Crystal & Symmetry & System & Functional & Remark & Change in fault energy per 1% of sites, estimated for a dilute random solid solution [mJ/m²] \\
\hline
Re & P63/mmc & Ti on Re's site at the I2 stacking fault on (0001) & DFT-r2SCAN & this method missed its lab check & -37.0 \\